Computed values

## amorphous HfO2 with 6.7 F/nm², reaction Hf(acac)* + F* + Sn(acac)2(g) → Hf(acac)2* + SnF(acac)(g) at a top Hf atom (originally bonded to 5 F and 1 O), 1.19 nm² supercell
RPBE//r2SCAN+rVV10 results
remark: not checked against measurements; a state may be metastable; crowded by its periodic images; one patch of a glass that a learned potential made; the surface is metastable, as it has a lower form
reaction energy of the ligand's uptake: 0.49 eV

## amorphous Al2O3 with 7.2 F per nm², reaction Al* + F* + Zn(C2H5)2(g) → Al(C2H5)* + ZnF(C2H5)(g) at a top Al atom (originally bonded to 2 O and 2 F), 1.11 nm² cell
rev-vdW-DF2//r2SCAN+rVV10 results
remark: not checked against measurements; one patch of a glass that a learned potential made; the surface is metastable, as it has a lower form
reaction energy of the ligand's uptake: 0.57 eV